Computed values

Within rev-vdW-DF2, cyclo[CH(CH2CH3)CH2CH2CH2CH2] adsorbed on Mo(110) is found to have a change in zero-point vibrational energy (ZPVE) upon adsorption of -0.08 eV, an adsorbate net charge from Bader charge analysis of -0.10 e, a ΔΦ$_{ads}$ at an area of 1.12 nm² per adsorbate of -0.75 eV and a highest harmonic vibrational frequency of the adsorbate of 3017 cm⁻¹.